First-principles data

compound, space group, method, Hf 5d orbital occupancy per atom, normalized first moment of the occupied Hf 5d projected density of states about E_F [eV], Ta 5d orbital occupancy per atom, normalized first moment of the occupied Ta 5d projected density of states about E_F [eV], Ni 3d orbital occupancy per atom, normalized first moment of the occupied Ni 3d projected density of states about E_F [eV]
HfTaNi₄, #74, r2SCAN, 3.2, -2.64, 4.1, -2.90, 8.8, -1.86